An O atom (bonded to C and Ti, and to Ru of the surface; one of 3 alike) of intact adsorbed Ti(OiPr)4 on bare Ru(0001) slab (adsorbate coverage of 0.63 per nm²) was studied in RPBE ΔSCF on r2SCAN+rVV10 geometries (remark: not checked against measurements), where its core-level O 1s binding-energy shift (relative to O bonded to C and Ti in gaseous Ti(OiPr)4, after adding the adsorbate-free surface's work function) equals 0.27 eV.

Within PBEsol ΔSCF on HSE06 geometries, an added O atom (bonded to 3 Al at 1.80 to 1.91 Å; 2.8 Å into the amorphous Al2O3 from the interface) at interstitial O (charge -2; 2.8 Å into the amorphous Al2O3 from the interface) in a stack of a-Al2O3-coated a-InGa3Zn2O8 (remark: atoms' shifts narrowly missed their lab check; one small model of the interface; includes a wider rearrangement of the stack) is found to have an E_B − ⟨E_B⟩ for O 1s (average taken inside the amorphous Al2O3 without the defect) of -2.30 eV, a ΔE_init(O 1s) relative to the mean binding energy inside defect-free a-Al2O3 of -2.11 eV and an O 1s CLS, screening part (ref. mean line inside defect-free a-Al2O3) of -0.19 eV.

Within PBEsol ΔSCF on r2SCAN geometries, a nearest-neighbor Zr_{Y}–V_{Y} pair in cubic yttrium sesquioxide (charge -2, on the Y site with 6 O at 2.28 Å and the Y site with 6 O at 2.25 to 2.33 Å, atom: O with 1 Zr at 2.08 Å and 2 Y at 2.18 to 2.19 Å, 2.1 Å from the defect) (remark: such values missed their lab check) is found to have an O 1s core-level shift relative to the perfect crystal of -0.77 eV.

Within HSE06 ΔSCF, an O atom (bonded to 1 Zn at 1.94 Å and 3 In at 2.13 to 2.21 Å; 3.2 Å from the defect's centre; 3.0 Å into the amorphous InGaZnO4 from the interface) at an O vacancy with added N (charge -1; 0.1 Å into the amorphous InGaZnO4 from the interface) in a stack of a-Al2O3-coated a-InGaZnO4 (remark: atoms' shifts narrowly missed their lab check; one small model of the interface; includes a wider rearrangement of the stack) is found to have an O 1s BE shift vs. the same atom without the defect of -0.22 eV.

An O atom (neighbours Ga at 1.90 Å (which has 4 O), Zn at 1.96 Å (4 O), Zn at 1.98 Å (4 O), Zn at 2.36 Å (5 O)) in amorphous GaZnO_x (Ga/Zn = 1/5) (defect-free quenched configuration #4) was studied in HSE06 ΔSCF on r2SCAN geometries (remark: not checked against measurements; a learned potential made the glass), where its O 1s XPS binding energy shift vs. the mean over O atoms in the defect-free film equals 0.40 eV.

Within LAK ΔSCF on r2SCAN geometries, an O atom (neighbours Ga at 1.81 Å (which has 4 O), Ga at 1.85 Å (4 O), Ga at 1.91 Å (4 O)) in amorphous InGaO_x (In/Ga = 1/2) (defect-free quenched configuration #7) (remark: not checked against measurements; a learned potential made the glass) is found to have an O 1s XPS binding energy shift vs. the mean over O atoms in the defect-free film of 0.42 eV.

An O atom (bonded to 1 Si at 1.64 Å, 1 In at 2.11 Å and 1 Zn at 2.18 Å; 2.9 Å from the defect's centre; 0.4 Å into the amorphous InGaZnO4 from the interface) at N on O's site with added H (charge 0; 0.6 Å into the amorphous InGaZnO4 from the interface) in a stack of a-SiO2-coated a-InGaZnO4 (model structure 2) was studied in r2SCAN ΔSCF on HSE06 geometries (remark: atoms' shifts narrowly missed their lab check; one small model of the interface), where its O 1s BE shift vs. the same atom without the defect equals -0.09 eV.

Within PBEsol ΔSCF on HSE06 geometries, an O atom (bonded to 2 Si at 1.61 to 1.64 Å with an angle of 147°; 2.4 Å from the defect's centre; 0.6 Å into the amorphous Si4O5N2 from the interface) at a regular Si-Si bond with added F (charge 0; spin moment 1 μB; 0.9 Å into the Si from the interface) in a stack of Si(001)–Si4O5N2 interface (remark: atoms' shifts narrowly missed their lab check; one small model of the interface; the mean of any spin-split line; a bond of the stack has broken) is found to have an E_B − ⟨E_B⟩ for O 1s (average taken inside the amorphous Si4O5N2 without the defect) of -0.80 eV.

Within r2SCAN ΔSCF, the O atom (of those within 4 Å) whose 1s level changes most at an O vacancy (charge +2) in amorphous 2:1:2 indium-gallium-zinc oxide (remark: not checked against measurements; a learned potential made the glass; without the cell's charged background, about 0.2 eV higher per unit of positive charge; some sites include a lasting rearrangement of the glass) is found to have a mean O 1s binding-energy shift of the 3 sites coordinated by 3 In and 1 Zn, referenced to the mean for O in the defect-free film of 0.52 eV and an average O 1s binding energy shift of the 4 O atoms coordinated by 1 In, 1 Ga and 1 Zn, with respect to the O average in the defect-free film of 0.80 eV.

Within HSE06 ΔSCF on r2SCAN+rVV10 geometries, an O atom (in C2H3O2; bonded to C, and to In of the surface) of reacted acetic acid (split into C2H3O2 (on In) and H (on O)) on hydroxylated bixbyite In2O3(111), with 3.4 bridging OH per nm² (coverage 0.56 per nm²) (remark: not checked against measurements; other products may be lower) is found to have an E_B(O 1s) − E_B(O 1s, O bonded to C in AcOH gas) of -2.08 eV.

An O atom (neighbours Ga at 1.88 Å (which has 6 O), Ga at 1.92 Å (5 O), Zn at 1.94 Å (4 O), Zn at 2.37 Å (5 O)) in amorphous In-Ga-Zn oxide (In:Ga:Zn = 3:2:1) (defect-free, quenched sample 6) was studied in r2SCAN ΔSCF (remark: not checked against measurements; a learned potential made the glass), where its O 1s XPS binding energy shift vs. the mean over O atoms in the defect-free film equals 0.06 eV.

An O atom (neighbours Ga at 1.87 Å (which has 4 O), Zn at 1.95 Å (4 O), Zn at 2.24 Å (5 O), In at 2.26 Å (6 O); 2.58 Å from the defect) at an O vacancy (charge +2; the missing O was bonded to 1 In, 1 Ga and 2 Zn; nearest metals Zn at 2.2 Å, Zn at 2.4 Å, Ga at 2.5 Å, In at 2.6 Å and Ga at 3.5 Å) in InGaZnO4 with an amorphous structure was studied in LAK ΔSCF on r2SCAN geometries (remark: not checked against measurements; a learned potential made the glass; without the cell's charged background, about 0.2 eV higher per unit of positive charge), where its O 1s XPS binding energy shift vs. the mean over O atoms in the defect-free film equals 0.48 eV.